Calculated properties

Crystal; System; Functional; Remark; Result
gaseous RhBr⁺; quartet, cation of: rhodium monobromide; PBE0-D3(BJ)//ωB97X-D3(BJ); the doublet is spin-contaminated, so the true gap may differ much; relative electronic energy of the doublet state (quartet = 0) 0.35 eV
gaseous CoS; name: cobalt monosulfide; PBE0-D3(BJ)//ωB97X-D3(BJ); the doublet is spin-contaminated, so the true gap may differ much; relative electronic energy of the doublet state (quartet = 0) 0.54 eV
gaseous V(O)Me⁻; quartet, anion of: methyloxovanadium; r2SCAN-D4//ωB97X-D3(BJ); the doublet is spin-contaminated, so the true gap may differ much; relative electronic energy of the doublet state (quartet = 0) 0.31 eV
gaseous MoCl3(OMe)⁻; quartet, anion of: trichloro(methoxo)molybdenum; r2SCAN-D4//ωB97X-D3(BJ); the doublet is spin-contaminated, so the true gap may differ much; relative electronic energy of the doublet state (quartet = 0) 0.49 eV
gaseous VO(OH)⁻; quartet, anion of: hydroxooxovanadium; B2GP-PLYP-D3(BJ)//ωB97X-D3(BJ); the doublet is spin-contaminated, so the true gap may differ much; relative electronic energy of the doublet state (quartet = 0) 0.42 eV
gaseous RuF(OH)⁺; quartet, cation of: fluoro(hydroxo)ruthenium; r2SCAN-D4//ωB97X-D3(BJ); a ground state's spin is unsure; "relative electronic energy of the doublet state (quartet = 0) 0.38 eV; ΔE(quartet → sextet) excluding zero-point energy 0.20 eV"
gaseous MoF(OH)⁺; quartet, cation of: fluoro(hydroxo)molybdenum; r2SCAN-D4//ωB97X-D3(BJ); the doublet is spin-contaminated, so the true gap may differ much; relative electronic energy of the doublet state (quartet = 0) 0.51 eV
gaseous TaI2; name: tantalum diiodide; r2SCAN-D4//ωB97X-D3(BJ); "the doublet is spin-contaminated, so the true gap may differ much; a ground state's spin is unsure"; relative electronic energy of the doublet state (quartet = 0) 0.22 eV
gaseous ZrCpCl⁻; quartet, anion of: chloro(cyclopentadienyl)zirconium; ωB97M-V//ωB97X-D3(BJ); "the doublet is spin-contaminated, so the true gap may differ much; a ground state's spin is unsure"; relative electronic energy of the doublet state (quartet = 0) -0.03 eV
gaseous MoCp(NO)⁻; quartet, anion of: (cyclopentadienyl)(nitrosyl)molybdenum; PBE0-D3(BJ)//ωB97X-D3(BJ); the doublet is spin-contaminated, so the true gap may differ much; relative electronic energy of the doublet state (quartet = 0) 0.45 eV
gaseous Ir(OH)⁻; quartet, anion of: hydroxoiridium; ωB97M-V//ωB97X-D3(BJ); a ground state's spin is unsure; relative electronic energy of the doublet state (quartet = 0) 0.02 eV
gaseous IrF2; name: iridium difluoride; PBE0-D3(BJ)//ωB97X-D3(BJ); the doublet is spin-contaminated, so the true gap may differ much; relative electronic energy of the doublet state (quartet = 0) 0.34 eV
gaseous OsF4⁺; quartet, cation of: osmium tetrafluoride; ωB97M-V//ωB97X-D3(BJ); a ground state's spin is unsure; relative electronic energy of the doublet state (quartet = 0) -0.08 eV
gaseous RhCp(OH2)⁻; quartet, in loosely held pieces, anion of: aqua(cyclopentadienyl)rhodium; r2SCAN-D4//ωB97X-D3(BJ); -; relative electronic energy of the doublet state (quartet = 0) 0.11 eV
gaseous MnO2; name: manganese dioxide; B2GP-PLYP-D3(BJ)//ωB97X-D3(BJ); "the doublet is spin-contaminated, so the true gap may differ much; spin-contaminated"; relative electronic energy of the doublet state (quartet = 0) 0.16 eV
gaseous TaFCl; name: chlorofluorotantalum; r2SCAN-D4//ωB97X-D3(BJ); "the doublet is spin-contaminated, so the true gap may differ much; a ground state's spin is unsure"; relative electronic energy of the doublet state (quartet = 0) 0.16 eV
gaseous ZrCp(NMe2)⁻; quartet, anion of: (cyclopentadienyl)(dimethylamido)zirconium; B2GP-PLYP-D3(BJ)//ωB97X-D3(BJ); a ground state's spin is unsure; relative electronic energy of the doublet state (quartet = 0) 0.03 eV
gaseous IrMeF3; name: trifluoro(methyl)iridium; B2GP-PLYP-D3(BJ)//ωB97X-D3(BJ); a ground state's spin is unsure; relative electronic energy of the doublet state (quartet = 0) 0.01 eV
gaseous TaH2F⁻; quartet, anion of: fluorodihydridotantalum; ωB97M-V//ωB97X-D3(BJ); "the doublet is spin-contaminated, so the true gap may differ much; a ground state's spin is unsure"; relative electronic energy of the doublet state (quartet = 0) 0.10 eV
gaseous CoOBr2; name: dibromooxocobalt; PBE0-D3(BJ)//ωB97X-D3(BJ); the doublet is spin-contaminated, so the true gap may differ much; relative electronic energy of the doublet state (quartet = 0) 0.51 eV
gaseous MoMeF3⁻; quartet, anion of: trifluoro(methyl)molybdenum; r2SCAN-D4//ωB97X-D3(BJ); -; relative electronic energy of the doublet state (quartet = 0) 0.36 eV
gaseous MoEtCl3⁻; quartet, anion of: trichloro(ethyl)molybdenum; PBE0-D3(BJ)//ωB97X-D3(BJ); the doublet is spin-contaminated, so the true gap may differ much; relative electronic energy of the doublet state (quartet = 0) 0.56 eV
gaseous Fe(PF3)3⁻; quartet, anion of: tris(trifluorophosphine)iron; ωB97M-V//ωB97X-D3(BJ); a ground state's spin is unsure; relative electronic energy of the doublet state (quartet = 0) 0.01 eV
gaseous Co(NH2)(chd)⁻; quartet, anion of: amido(1,3-cyclohexadiene)cobalt; B2GP-PLYP-D3(BJ)//ωB97X-D3(BJ); "the doublet is spin-contaminated, so the true gap may differ much; a ground state's spin is unsure"; relative electronic energy of the doublet state (quartet = 0) -0.40 eV
gaseous Mo(NMe2)2⁺; quartet, cation of: bis(dimethylamido)molybdenum; ωB97M-V//ωB97X-D3(BJ); the doublet is spin-contaminated, so the true gap may differ much; relative electronic energy of the doublet state (quartet = 0) 0.51 eV
gaseous WS2⁻; quartet, anion of: tungsten disulfide; r2SCAN-D4//ωB97X-D3(BJ); the doublet is spin-contaminated, so the true gap may differ much; relative electronic energy of the doublet state (quartet = 0) 0.23 eV
gaseous Ru(CNMe)⁺; quartet, cation of: (methyl isocyanide)ruthenium; PBE0-D3(BJ)//ωB97X-D3(BJ); the doublet is spin-contaminated, so the true gap may differ much; relative electronic energy of the doublet state (quartet = 0) 0.50 eV
gaseous MnO2Cl⁻; quartet, anion of: chlorodioxomanganese; PBE0-D3(BJ)//ωB97X-D3(BJ); a ground state's spin is unsure; relative electronic energy of the doublet state (quartet = 0) 0.41 eV
gaseous Mo(OH)2⁺; quartet, cation of: dihydroxomolybdenum; ωB97M-V//ωB97X-D3(BJ); the doublet is spin-contaminated, so the true gap may differ much; relative electronic energy of the doublet state (quartet = 0) 0.41 eV
gaseous RhFCl2⁺; quartet, cation of: dichlorofluororhodium; B2GP-PLYP-D3(BJ)//ωB97X-D3(BJ); a ground state's spin is unsure; relative electronic energy of the doublet state (quartet = 0) 0.33 eV
gaseous MoCpF⁺; quartet, cation of: (cyclopentadienyl)fluoromolybdenum; ωB97M-V//ωB97X-D3(BJ); the doublet is spin-contaminated, so the true gap may differ much; relative electronic energy of the doublet state (quartet = 0) 0.21 eV
gaseous MoCl(CO)2; name: dicarbonylchloromolybdenum; ωB97M-V//ωB97X-D3(BJ); a ground state's spin is unsure; relative electronic energy of the doublet state (quartet = 0) 0.17 eV